When CaCr2(P2O7)2 in P1 is calculated with r2SCAN+U, the elastic constant (C45) is -14.1 GPa, the elastic constant (C46) is 6.7 GPa and the elastic constant (C56) is 4.1 GPa.
We ran r2SCAN + SOC on RbBe2RhF8 in R-3m and found that its valence spin splitting is 0.00 meV, its valence spin splitting coefficient α is 0.00 eV Å, its conduction spin splitting is 0.00 meV and its conduction spin splitting coefficient α is 0.00 eV Å.
When ordered Hf0.5Ti0.5In in P4/mmm is calculated with r2SCAN, the states at the Fermi level is 0.51 per eV per atom.
When rubidium carnallite (RbMgCl3·6H2O) is calculated with r2SCAN, the field gradient Vzz (Rb) is 0.67 ×10²¹ V/m², the field gradient's asymmetry (Rb) is 0.64, the quadrupole coupling size (Rb) is 2.17 MHz, the highest NQR line (Rb) is 1.15 MHz, the field gradient Vzz (Mg) is 0.24 ×10²¹ V/m² and the field gradient's asymmetry (Mg) is 0.52.